Calculations on the etch step (*O)3SiF + HF(g) + HF(g) → (*O)2SiF2 + *OH + HF(g) (HF breaking the Si-O back bond, with a second HF as the proton's relay) on α-cristobalite SiO₂(101) with 4.9 NH₂ per 100 Å² (computational cell spanning 1.63 nm² in the surface plane) with RPBE//r²SCAN+rVV10 (remark: r2SCAN+rVV10 missed its lab check on barriers; a better way to the gas may need less; the surface is metastable, as it has a lower form) yield an overall energy barrier (largest increase from any state to a subsequent one, including desorption) of 1.58 eV.